{"compound": "beta-Ga2O3", "space_group": "C2/m", "system": "Ca on Ga's site next to Ti on Ga's site, in its lowest form at each charge", "method": "HSE06", "remark": "the supercell may bias an open shell's anisotropy; not checked against measurements", "lowest eigenvalue of the elastic dipole tensor in charge state +1, with the Fermi level at the VBM (positive for lattice expansion) [eV]": 12.3, "P2 (principal elastic dipole components ordered P1 ≤ P2 ≤ P3, positive = expansive), q = +1, EF = E_VBM [eV]": 16.9, "maximum eigenvalue of the elastic dipole tensor Pij for q = +1 and EF = E_VBM (positive = expansive) [eV]": 19.0}